Simulation summary

Ti diffusion along the Σ5 (310)[001] symmetric tilt grain boundary in fcc Ir by DFT (PBEsol) (remark: the same calculation in r2SCAN missed its lab check) -> activation energy including any defect formation (along [001]) 2.52 eV
N diffusion along the Σ17 (530)[001] symmetric tilt grain boundary in bcc Mo by DFT (PBEsol) (remark: the same calculation in r2SCAN missed its lab check) -> activation energy including any defect formation (along [001]) 1.31 eV, activation energy including any defect formation (along [3-50]) 1.31 eV, activation energy in the easiest direction minus the bulk's 0.52 eV, activation energy in the easiest direction minus the bulk's, plus the segregation energy -1.38 eV
Nb diffusion in fcc Rh (bulk) by r2SCAN meta-GGA (remark: this method missed its lab check) -> activation energy including any defect formation 3.68 eV
chlorine diffusion along the (001) Σ5 twist boundary in fcc Cu by r2SCAN meta-GGA (remark: this method missed its lab check) -> activation energy including any defect formation (along [310]) 0.92 eV, activation energy including any defect formation (along [-130]) 0.92 eV